Formula  Space group  Method  Result
monoclinic YSiBr₅  P2₁/m  r²SCAN with independent particles and HSE06's gap  ion-clamped dielectric constant within the independent-particle approximation (IPA) 3.38; theoretical maximum solar cell efficiency for a film 500 nm thick 9.8 %; absorption coefficient at 589 nm 0.00 per μm
orthorhombic PrBaKTeS₂  Cmcm  r²SCAN+rVV10 with independent particles and HSE06's gap  ion-clamped dielectric constant within the independent-particle approximation (IPA) 5.68; theoretical maximum solar cell efficiency for a film 500 nm thick 19.9 %; absorption coefficient at 589 nm 5.12 per μm
hexagonal VLiS₂  P6₃/mmc  r²SCAN+rVV10 with independent particles and HSE06's gap  ion-clamped dielectric constant within the independent-particle approximation (IPA) 10.59; absorption coefficient at 589 nm 25.71 per μm
Ba2NdFeO6  Fm-3m  r²SCAN+U with independent particles and r²SCAN+U's gap  ion-clamped dielectric constant within the independent-particle approximation (IPA) 7.53; absorption coefficient at 589 nm 23.16 per μm; theoretical maximum solar cell efficiency for a film 50 nm thick 16.9 %